First-principles data

## monoclinic Ba2Mg4NiPt (Pm)
MACE-MPA-0 (machine-learned potential) results
cell volume per atom: 27 Å³/atom

## rhombohedral ZnSnCl6 (R-3)
PBEsol results
bulk modulus B_0: 29 GPa

## monoclinic Ta3WAs4 (Cc)
PBEsol results
electronic DOS in a window of about ±0.4 eV centered on the Fermi energy: 0.418 states/eV per atom

## tetragonal BaAu4Bi4 (I4/m), in the unit cell of CaAu4Bi4
r2SCAN results
electronic DOS in a window of about ±0.2 eV centered on the Fermi energy: 0.339 states/eV per atom

## cubic RbTlCu2H4 (F-43m)
r2SCAN results
CBM effective mass: 0.38 mₑ

## In4BNP4 (R3m), -2.4% uniaxial strain along [0001]
PBEsol results
cell volume per atom: 20 Å³/atom

## tetragonal Au2CdZn (P4/mmm), relaxed from Cmmm
PBEsol+D3(BJ) results
remark: doubtful
average electron speed at the Fermi level: 14.34 10⁵ m/s

## monoclinic Cs2CaCd2S4 (C2/m)
r2SCAN+SOC results
harmonic average of the effective mass of holes over crystal directions: 0.917 mₑ

## tetragonal Ru2Al3 (I4/mmm), +1.5% [100] uniaxial strain, lateral dimensions fixed
PBEsol results
total energy per atom referenced to zero strain: 3.143 meV atom⁻¹
uniaxial stress σ (positive in tension): 4.926 GPa

## wurtzite ZnTe (P63mc), -2.4% biaxial strain in the (10-10) plane, other dimensions held
PBEsol results
harmonic average of the effective mass of holes over crystal directions: 0.249 mₑ
total energy per atom referenced to zero strain: 13.34 meV atom⁻¹
average in-plane stress (σ_xx + σ_yy)/2 (tensile > 0): -3.212 GPa
experimental value: unstrained ZnTe (phase not stated): hole mass = 0.6 m_e (weighted average)

## tetragonal LuRhIn5 (P4/mmm)
PBEsol results
density ρ: 9.240 g/cm³
mean nearest-neighbour (NN) spacing: 2.848 angstrom
lattice parameter a: 4.575 angstrom
c: 7.316 angstrom
mean distance d_avg of the 14 nearest atoms from the Lu site: 3.252 angstrom

## Mg3TeSe2 (Immm)
SevenNet-l3i5 (machine-learned potential) results
bulk modulus B_0: 54 GPa

## CrN (I4/mmm), -2% biaxial strain in the (110) plane
r2SCAN+SOC results
electronic DOS in a window of about ±0.4 eV centered on the Fermi energy: 0.170 states/eV per atom
maximum atom-resolved spin moment: 2.598 μB
maximum magnitude of the site-projected orbital moment: 0.023 μB
experimental value: unstrained CrN (NaCl type): ordered moment = 2.4 μB (for Cr, low temperature, neutron diffraction)

## orthorhombic CO2 (Pnma), at 0.5 gigapascals
r2SCAN+D3(BJ) results
theoretical lowest direct band-gap energy E_dir: 7.388 eV

## orthorhombic CaCu3O4 (Cmmm), -1% uniaxial deformation along [010]
r2SCAN+D3(BJ) results
magnetic moment: 0.1 Bohr magnetons per atom

## orthorhombic Mg2Cd3S3Se2 (Imm2), +1% uniaxial deformation along [001]
PBEsol results
cell volume per atom: 25 Å³/atom

## tetragonal CoAg2Cu2 (I4/mmm), -1% equibiaxial strain in (001)
mTASK results
theoretical band gap E_g: 0.0 eV

## Co2Pt (P-3m1), +2% biaxial strain in the (0001) plane, other dimensions held
PBEsol results
remark: doubtful
magnetocrystalline anisotropy energy E_MCA (positive favors an easy axis): 0.006 meV atom⁻¹
MCA energy density (+ easy axis, − easy plane): 0.075 MJ/m³

## monoclinic CoPt3Fe4 (C2/m)
r2SCAN results
density ρ: 13.39 g/cm³
mean nearest-neighbour (NN) spacing: 2.604 angstrom
lattice parameter a: 17.08 angstrom
lattice parameter b: 2.711 angstrom
c: 4.663 angstrom
lattice angle β of the conventional cell: 94.83 °

## trigonal Zr2PdMn3Al2 (P3m1), +0.8% equibiaxial strain in (10-10)
r2SCAN results
remark: doubtful
cell volume per atom: 18 Å³/atom

## monoclinic Lu2Si2O7 (C2/m)
TM results
harmonic average of the effective mass of holes over crystal directions: 2.692 mₑ

## CdZn4O5 (I4/mmm), +2% biaxial strain in the (001) plane
r2SCAN results
total energy per atom referenced to zero strain: 4.996 meV atom⁻¹
average in-plane stress (σ_xx + σ_yy)/2 (tensile > 0): 3.629 GPa

## monoclinic Cu2HgSnS3Te (Cm), sheared by +3.6% between the [001] and [010] axes
HSE06 results
remark: doubtful
theoretical band gap E_g: 0.5 eV

## orthorhombic CS2 (Pnma), at 0.5 gigapascals
DD-RSH-CAM results
theoretical band gap E_g: 5.4 eV

## trigonal NaAlSe2 (P-3m1)
LDA results
elastic tensor component C13: 22.22 GPa
elastic tensor component C33: 93.93 GPa
elastic tensor component C44: 26.15 GPa
Poisson's ratio (Voigt–Reuss–Hill average): 0.247
polycrystalline longitudinal sound velocity: 4.817 km s⁻¹
v_t (polycrystal): 2.793 km s⁻¹

## monoclinic Ag2Cu3PdSn2 (Pm)
LDA results
electronic DOS in a window of about ±0.2 eV centered on the Fermi energy: 0.321 states/eV per atom

## COS (R3m), at 1 GPa
rVV10 results
theoretical band gap E_g: 4.2 eV

## orthorhombic TiNAt (Pmmn)
PET-MAD-S 1.6+D3(BJ) (machine-learned potential) results
remark: without LO-TO splitting
highest optical phonon frequency at Γ: 632 cm⁻¹

## cubic VAu3 (Pm-3m)
LDA results
electronic DOS in a window of about ±0.2 eV centered on the Fermi energy: 0.955 states/eV per atom
average electron speed at the Fermi level: 2.701 10⁵ m/s
spin polarization P close to the Fermi level: 35.65 %
maximum atom-resolved spin moment: 2.393 μB

## tetragonal AgZrNO (P4/mmm)
PBEsol results
cell volume per atom: 12 Å³/atom

## rhombohedral Na2LiWO3F3 (R3)
DSH results
theoretical band gap E_g: 8.4 eV

## Co3PtNi2 (I41/amd), -1.2% biaxial strain in the (001) plane
PET-OMat-S (machine-learned potential) results
total energy per atom referenced to zero strain: 2.325 meV atom⁻¹
average in-plane stress (σ_xx + σ_yy)/2 (tensile > 0): -2.693 GPa